Simulation summary

MgCd5S2Te4 (P3m1, no. 156), 6 GPa
functional: GW (G0W0 from r2SCAN)
theoretical minimum direct energy gap: 1.260 eV